Simulation summary

Within DFT-r2SCAN, the (110) surface of Fe5Pt2PdNi2 in Pmmm (8.5 Å film) (remark: doubtful: it includes the strain energy of another functional's geometry) is found to have a surface energy of 1.9 J/m². Within DFT-r2SCAN, the (110) surface of Rh5CuAl4 in P4/mmm (8.4 Å film) is found to have a work function of 4.8 eV. Within rev-vdW-DF2, W6S8TeSe3 in Cm is found to have a volume of 20 Å³ per atom. Within DFT-HSE06, S_{O} (site 1 of 4) in K3V5O14 in P31m (substitution level 1/28) is found to have a theoretical widest gap near the Fermi level of 2.825 eV and a theoretical gap between filled and empty levels of 2.825 eV. Within DFT-r2SCAN, Hg_{Zn} in CuZn2P2O8 in P-1 (substitution level 1/4) (remark: doubtful) is found to have a theoretical widest gap near the Fermi level of 1.464 eV. Cu substituting for Fe in Hf2Fe2Zn in P4/mbm (1 in 12) was studied in DFT-r2SCAN (remark: doubtful: it includes the strain energy of another functional's geometry), where its substitution energy equals -0.2 eV. Within r2SCAN+SOC, neutral v_{La} in SrLaTi2O6 in I-42m (supercell size: 40 atoms) (remark: doubtful: the average over energy may be far from the value at the Fermi level itself, and can even change the other way) is found to have a density of states within about 0.4 eV of the Fermi level of 0.179 states/eV per atom. ordered K0.5Na1.5O in Imma was studied in DFT-PBEsol, where its energy of formation equals -1.1 eV per atom.